DFT (r2SCAN) run on monoclinic Ba8Zn7Rh(CO3)8F16 in Pm, #6 (remark: the magnetic order is undecided) finished: net magnetic moment μ = 0.02 μB/atom
rev-vdW-DF2 run on tetragonal Ta3Te in P4/nmm, #129 finished: net magnetic moment μ = 0.00 μB/atom
DFT (r2SCAN) run on La4SiO2 in R-3m (remark: the magnetic order is undecided) finished: net magnetic moment μ = 0.15 μB/atom
DFT (r2SCAN) run on Co4Ir3 in Immm finished: net magnetic moment μ = 0.00 μB/atom
DFT (r2SCAN) run on rhombohedral Sr3Ag2 in R-3, #148 finished: net magnetic moment μ = 0.00 μB/atom
r2SCANh run on rhombohedral Sr7CaBi12O38 in R3, #146 finished: net magnetic moment μ = 0.00 μB/atom
hybrid DFT (HSE06) run on FeAs2O6 in P-31m finished: net magnetic moment μ = 0.00 μB/atom
HSEsol run on triclinic Ba7MgAs16S32 in P1, #1 finished: net magnetic moment μ = 0.00 μB/atom
r2SCAN+U run on triclinic ZnCrP2O7 in P-1, #2 (remark: the magnetic order is undecided) finished: net magnetic moment μ = 0.36 μB/atom
DFT (PBEsol) run on NiAs-type titanium monoarsenide in P63/mmc, #194 finished: net magnetic moment μ = 0.00 μB/atom
DFT (r2SCAN) run on monoclinic Zn15PtO16 in Cm, #8 finished: net magnetic moment μ = 0.00 μB/atom
DFT (r2SCAN) run on cubic KNa2Sb in Fm-3m, #225 finished: net magnetic moment μ = 0.00 μB/atom
DFT (PBEsol) run on cubic Zr3Ga in Pm-3m, #221 finished: net magnetic moment μ = 0.00 μB/atom
DFT (r2SCAN) run on tetragonal CeFeSi in P4/nmm, #129 finished: net magnetic moment μ = 0.00 μB/atom
r2SCANh run on BiZn8O5(BO3)2(OH)3 in C2 finished: net magnetic moment μ = 0.00 μB/atom
DFT (r2SCAN) run on orthorhombic YSc3O6 in Ibca, #73 finished: net magnetic moment μ = 0.00 μB/atom
r2SCAN+U run on orthorhombic DyMn2O5 in Pbam, #55 (remark: 4f moments left out) finished: net magnetic moment μ = 0.00 μB/atom
DFT (r2SCAN) run on orthorhombic Na3AgSe2 in Ibam, #72 finished: net magnetic moment μ = 0.00 μB/atom
r2SCAN+rVV10 run on orthorhombic SrCd3O4 in Cmmm, #65 finished: net magnetic moment μ = 0.00 μB/atom
DFT (r2SCAN) run on tetragonal ordered Hg0.2Cd0.8O in I4/m, #87 finished: net magnetic moment μ = 0.00 μB/atom
DFT (PBEsol) run on tetragonal ThNi2Si2 in I4/mmm, #139 finished: net magnetic moment μ = 0.00 μB/atom
DFT (r2SCAN) run on monoclinic Nb2Cr2C3 in C2/m, #12 finished: net magnetic moment μ = 0.00 μB/atom
DFT (r2SCAN) run on orthorhombic Mg56TiSi7N48 in F222, #22 finished: net magnetic moment μ = 0.00 μB/atom
revTPSS run on hexagonal Mg5Rh2 in P63/mmc, #194 finished: net magnetic moment μ = 0.00 μB/atom
r2SCAN+rVV10 run on KNH2 in P21/m finished: net magnetic moment μ = 0.00 μB/atom
r2SCAN+rVV10 run on monoclinic K5Bi4 in C2/m, #12 finished: net magnetic moment μ = 0.00 μB/atom
DFT (r2SCAN) run on cubic CeCuAgIn in F-43m, #216 (remark: the magnetic order is undecided) finished: net magnetic moment μ = 0.00 μB/atom
DFT (r2SCAN) run on hexagonal Y6FeBi2 in P-62m, #189 finished: net magnetic moment μ = 0.05 μB/atom
r2SCAN+rVV10 run on AgGa in Pmmn finished: net magnetic moment μ = 0.00 μB/atom
r2SCAN+rVV10 run on trigonal Sc2HfN3 in P-3m1, #164 finished: net magnetic moment μ = 0.00 μB/atom
r2SCAN+rVV10 run on ScGeTe4 in Cmc21 finished: net magnetic moment μ = 0.00 μB/atom
DFT (r2SCAN) run on hexagonal Ti6ZnGa in P-6m2, #187 finished: net magnetic moment μ = 0.01 μB/atom